First-principles data

r2SCAN+rVV10 on rescaled rev-vdW-DF2 geometries run on Pt_Ru defect 4.2 Å below the Ru(0001) surface (remark: the same calculation in rev-vdW-DF2 missed its lab check on pure metals) finished: substitution energy (Pt taken from solid Pt, Ru returned to solid Ru) = -0.08 eV
rev-vdW-DF2 run on α-cristobalite SiO2(101) with 4.9 single silanols per nm², ordered monolayer of the silanetriol C12H12O3Si (O-H* + R-Si(OH)3 → O-Si(OH)2R* + H2O, R = biphenyl-4-yl) (remark: this kind of calculation missed its lab check; the silanes aren't cross-linked; at one density or more, includes a rearrangement of the surface) finished: packing density with the lowest energy per molecule (out of 2.45 and 4.9) = 2.45 molecules/nm²